Computed values

C14H10N4Se4 (space group P-1) (at 1 GPa) was studied in HSE06+D3(BJ), where its density of states N(E) averaged over approximately EF ± 0.4 eV equals 0.109 states/eV per atom.

Within r2SCAN meta-GGA, RbMgSb (space group P4/nmm, No. 129) is found to have a θD^el of 196.0 K.

Within GGA-PBEsol, Be2PN3 (space group Cmc21) is found to have a ΔEf of -1.09 eV/atom.

Zn5HgS4Se2 (space group P3m1, No. 156) was studied in HSE06 hybrid DFT, where its calculated direct band gap equals 1.851 eV.

Ga4S4SeTe (space group C2/m, No. 12) (pressure: 3 GPa) was studied in GGA-PBEsol, where its density of states N(E) averaged over approximately EF ± 0.2 eV equals 0.411 states/eV per atom.

Within MACE-MPA-0 (machine-learned potential), PtCo3Pd (space group Imm2, No. 44) is found to have an incompressibility of 203 GPa.

BaZn2O3 (space group Immm, No. 71) was studied in DFT-LDA, where its mean atomic volume equals 12.7 Å^3/atom.

Within MS0, InBi (space group C2/m, No. 12) is found to have a density of states N(E) averaged over approximately EF ± 0.4 eV of 0.425 states/eV per atom.